Calculated properties

formula	space group	case	functional	remark	result
CH3N(CH2)CH2* → CH3NCH2* + CH2* on Al/Sc-terminated Al3Sc(111)	-	-	harmonic transition-state theory on RPBE//rev-vdW-DF2	-	log10(k_1/s⁻¹), forward step, T = 200 °C 0.1; log10(k_1/s⁻¹), forward step, T = 300 °C 2.4; log10(k_1/s⁻¹), forward step, T = 400 °C 4.0; log10 k_b (s⁻¹ per site, unit coverages) at 300 °C -5.3
alpha-quartz SiO2	P3221	B on Si's site next to C on Si's site, charge 0, C1 symmetry, local vibrational mode: the 5th highest of 6, in a phonon gap	r2SCAN	its lab check passed, but had no case like this	harmonic vibrational frequency 937 cm-1; harmonic local-mode frequency with boron-10 substituted for the defect's boron-11 atom 944 cm-1
interstitial Cl in a-InGaZnO4 at a reduced density of 5.53 g/cm³	-	average over sites, Fermi energy at the conduction band bottom, with respect to ½Cl2	HISS	a learned potential made the glass; not checked against measurements	ΔE_f (charge -1) -1.52 eV
otherwise clean Si(001)-2×1, with one P atom just under the site	-	reaction Cl* + H* → HCl(g) (recombinative desorption) at the two atoms of one dimer (Si-Cl and Si-H), 2.36 nm² cell	RPBE//r2SCAN+rVV10	not checked against measurements	energy change of reaction, final state = separated products 2.31 eV